First-principles data

At the r2SCAN level, wurtzite AlN with Mg on 25% of the cation sites and Zr on 25% of the cation sites, with the dopants confined to every second basal plane (stress-free, Al24Mg12Zr12N48 cell, single domain) (remark: the same calculation in r2SCAN+rVV10 missed its lab check) shows a piezoelectric coefficient d33 of 17.4 pm/V, a piezoelectric coefficient d31 of -6.5 pm/V, a piezoelectric coefficient d15 of -5.4 pm/V and a substrate-clamped piezoelectric response d33,f along c of 9.92 pm/V.
At the HSE06 level, Mg/W co-substituted wurtzite GaN with cation-site fractions of 12.5% Mg and 4.17% W (σ = 0, monodomain, single SQS configuration, Ga₄₀Mg₆W₂N₄₈) (remark: the same calculation in r2SCAN+rVV10 missed its lab check) shows a piezoelectric coefficient d33 of 3.7 pm/V, a piezoelectric coefficient d31 of -1.7 pm/V, a piezoelectric coefficient d15 of -2.7 pm/V and a substrate-clamped piezoelectric response d33,f along c of 2.76 pm/V.
At the r2SCAN level, polar orthorhombic (Pca21) Hf₀.₅Zr₀.₅O₂ with Ca on 6.25% of the cation sites and Ta on 12.5% of the cation sites (mechanically free, single Hf₁₃Zr₁₃Ta₄Ca₂O₆₄ SQS, monodomain, long axis as 1, polarization as 3, sign of P taken from the fluorite reference) (remark: not checked against measurements) shows a piezoelectric coefficient d33 of -2.3 pm/V, a piezoelectric coefficient d31 of -5.2 pm/V, a piezoelectric coefficient d32 of -2.1 pm/V, a piezoelectric coefficient d15 of -3.2 pm/V, a piezoelectric coefficient d24 of 9.2 pm/V and a substrate-clamped piezoelectric response d33,f along c of -4.33 pm/V.
At the r2SCAN level, wurtzite ZnS with Cd on 41.7% of the cation sites (stress-free, one quasi-random Zn28Cd20S48 cell, single domain) (remark: not checked against measurements) shows a piezoelectric coefficient d33 of 4.4 pm/V, a piezoelectric coefficient d31 of -2.5 pm/V, a piezoelectric coefficient d15 of -7.0 pm/V and a substrate-clamped piezoelectric response d33,f along c of 2.49 pm/V.
According to HSE06, wurtzite ZnO with Li on 4.17% of the cation sites and compensating vacancies on 2.08% of the O sites (stress-free, one quasi-random Zn46Li2O47 cell, single domain) (remark: the same calculation in r2SCAN+rVV10 missed its lab check) has a piezoelectric coefficient d33 of 10.6 pm/V, a piezoelectric coefficient d31 of -5.1 pm/V, a piezoelectric coefficient d15 of -10.4 pm/V and a substrate-clamped piezoelectric response d33,f along c of 5.67 pm/V.
At the PBEsol level, wurtzite-type ZnO containing Zr at 2.08% of cation sites and charge-balancing cation vacancies at 2.08% of cation sites (σ = 0, monodomain, single SQS configuration, Zn₄₆ZrO₄₈) (remark: the same calculation in r2SCAN+rVV10 missed its lab check) shows a piezoelectric coefficient d33 of 13.5 pm/V, a piezoelectric coefficient d31 of -6.4 pm/V, a piezoelectric coefficient d15 of -12.8 pm/V and a substrate-clamped piezoelectric response d33,f along c of 6.90 pm/V.
At the PBEsol level, polar orthorhombic (Pca21) HfO2 with Y on 3.12% of the cation sites and H on 1.56% of the anion sites (stress-free, one quasi-random Hf31YO63H cell, single domain, axis 1 the long one and 3 along the polarization as counted from fluorite) (remark: not checked against measurements) shows a piezoelectric coefficient d33 of -2.0 pm/V, a piezoelectric coefficient d31 of -2.4 pm/V, a piezoelectric coefficient d32 of -1.9 pm/V, a piezoelectric coefficient d15 of -2.4 pm/V, a piezoelectric coefficient d24 of 7.3 pm/V and a substrate-clamped piezoelectric response d33,f along c of -3.40 pm/V.
According to r2SCAN, HfO₂ (polar orthorhombic Pca2₁) doped with Ho on 12.5% of the cation sublattice and charge-balanced by vacancies on 3.12% of O sites (mechanically free, single Hf₂₈Ho₄O₆₂ SQS, monodomain, long axis as 1, polarization as 3, sign of P taken from the fluorite reference) (remark: not checked against measurements) has a piezoelectric coefficient d33 of -0.8 pm/V, a piezoelectric coefficient d31 of -0.1 pm/V, a piezoelectric coefficient d32 of -2.4 pm/V, a piezoelectric coefficient d15 of 1.6 pm/V, a piezoelectric coefficient d24 of 8.0 pm/V and a substrate-clamped piezoelectric response d33,f along c of -1.63 pm/V.
According to r2SCAN+rVV10, polar Pca2₁ Hf₀.₅Zr₀.₅O₂ with anion-site C at 3.12% and charge-compensating O vacancies at 3.12% of the O sites (mechanically free, single Hf₁₆Zr₁₆C₂O₆₀ SQS, monodomain, long axis as 1, polarization as 3, sign of P taken from the fluorite reference) (remark: not checked against measurements) has a piezoelectric coefficient d33 of -0.9 pm/V, a piezoelectric coefficient d31 of -1.1 pm/V, a piezoelectric coefficient d32 of -2.0 pm/V, a piezoelectric coefficient d15 of -0.3 pm/V, a piezoelectric coefficient d24 of 11.1 pm/V and a substrate-clamped piezoelectric response d33,f along c of -1.93 pm/V.
According to HSE06, polar orthorhombic (Pca21) HfO₂ with Ba on 6.25% of the cation sites and W on 6.25% of the cation sites (mechanically free, single Hf₂₈Ba₂W₂O₆₄ SQS, monodomain, long axis as 1, polarization as 3, sign of P taken from the fluorite reference) (remark: not checked against measurements; uncertain, as one strain is very soft) has a piezoelectric coefficient d33 of -5.1 pm/V, a piezoelectric coefficient d31 of -24.8 pm/V, a piezoelectric coefficient d32 of 0.8 pm/V, a piezoelectric coefficient d15 of -13.2 pm/V and a piezoelectric coefficient d24 of 4.4 pm/V.